Computed values

1. Ge, complex of S on a lattice site and N on a lattice site (S_Ge–N_Ge): HSE06 hybrid DFT (remark: shallow levels aren't counted) most favorable charge state for all EF from VBM to CBM 1 e
2. GaAs, complex of a Sn substitutional on Ga and an In substitutional on Ga (Sn_Ga–In_Ga): HSE06 hybrid DFT (remark: shallow levels aren't counted) most favorable charge state for all EF from VBM to CBM 1 e
3. InGaZnO4 in P2/m, Hf on In's site next to Si on Ga's site, an ordered alloy: HSE06 hybrid DFT (remark: shallow levels aren't counted) most favorable charge state for all EF from VBM to CBM 2 e
4. Si, complex of In on a lattice site and Bi on a lattice site (In_Si–Bi_Si): HSE06 hybrid DFT (remark: shallow levels aren't counted) most favorable charge state for all EF from VBM to CBM 0 e